{"compound": "Ni2ZrScSb2", "space_group": "I-42d, No. 122", "method": "r2SCAN", "volume per atom [Å^3/atom]": 18.9}
{"compound": "Mg4Ga2Sn3", "space_group": "P-1", "method": "r2SCAN", "density of states at the Fermi level [per eV per atom]": 0.34}
{"compound": "BiY5Se4", "space_group": "C2/m, No. 12", "method": "r2SCAN+rVV10", "elastic tensor component C11 [GPa]": 110, "elastic tensor component C12 [GPa]": 76.0, "elastic tensor component C13 [GPa]": 51.7, "elastic tensor component C22 [GPa]": 128, "elastic tensor component C23 [GPa]": 34.5, "elastic tensor component C33 [GPa]": 150}
{"compound": "CdCa3N", "space_group": "Pm-3m, No. 221", "method": "r2SCAN", "formation energy relative to the convex hull [meV atom⁻¹]": 7, "cohesive energy (E_coh) [eV per atom]": 3.11, "ρ [g/cm^3]": 3.43}